Calculated properties

- Al5NiRh4 (P4/mmm), fixed Co4NiAl5 cell: HSE06 hybrid DFT calculated band gap 0.00 eV
- AsFI2 (Cm): HSE06+D3(BJ) calculated band gap 3.11 eV
- HCdOF (Pmn21): QSGW calculated band gap 5.77 eV
- Sn4ZnCu3La2 (P-4m2), -0.75% (001) biaxial strain: r2SCAN meta-GGA calculated band gap 0.00 eV
- Ti2FeIr2CuGa2 (P-4m2), -1.5% biaxial strain in the (001) plane: BEEF-vdW calculated band gap 0.00 eV
- CuKC2 (P4/mmm): r²SCAN0 calculated band gap 3.74 eV
- SnMgF6 (P4/mmm), P4/mmm-ordered, unlike-pair fraction 33%: DFT (PBEsol) calculated band gap 0.00 eV
- Al4Ni2NbTi (Pmm2): HSE06 hybrid DFT calculated band gap 0.00 eV